Crystal  Space group  Method  Lattice thermal conductivity in its best direction at 300 K by the Boltzmann equation in r2SCAN [W/(m K)]
sodium zinc orthosilicate  Pc  r2SCAN  6.57
MgZn4S5  P3m1  r2SCAN  22.89
ordered CuAlTe0.5Se1.5  C2  r2SCAN+rVV10  6.60
silicon ditelluride  C2/c  r2SCAN+rVV10  1.32